First-principles data

At the HISS level, a neutral silver vacancy defect (13-fold site) in Ca₂ScAg₃ in P4/mmm (24 atoms per supercell) shows a density of states within about 0.4 eV of the Fermi level of 0.605 states/eV per atom.